At the GGA-PBEsol level, CGeSi2(11-20) surface (space group #160) (6.7 Å slab) shows a distance between the top and bottom atomic planes of the slab of 6.704 Å and a minimum interatomic distance of 1.829 Å. At the r²SCAN level, HInO2(100) surface (space group #31) (5.0 Å slab) shows a distance between the top and bottom atomic planes of the slab of 3.586 Å and a minimum interatomic distance of 1.013 Å. According to GGA-PBE, the (11-20) surface of Sr2H3I (space group P-3m1) (4.2 Å film) has a distance between the top and bottom atomic planes of the slab of 2.533 Å and a minimum interatomic distance of 2.408 Å. According to GGA-PBE, FeH8Mg2Sr(10-10) surface (space group #164) (11.7 Å slab) (remark: doubtful) has a distance between the top and bottom atomic planes of the slab of 10.41 Å and a minimum interatomic distance of 1.569 Å. According to LDA, CuH2(100) surface (space group #136) (6.3 Å slab) has a distance between the top and bottom atomic planes of the slab of 5.906 Å and a minimum interatomic distance of 1.620 Å. At the r²SCAN level, the (100) surface of Al3PAs2 (space group I-4m2) (4.0 Å film) (remark: doubtful) shows a distance between the top and bottom atomic planes of the slab of 2.950 Å. At the GGA-PBE level, LuO4Ta(010) surface (space group #7) (15.3 Å slab) shows a distance between the top and bottom atomic planes of the slab of 14.95 Å and a minimum interatomic distance of 1.840 Å. According to r²SCAN, rock-salt HLi(001) surface (4.0 Å slab) has a distance between the top and bottom atomic planes of the slab of 2.005 Å.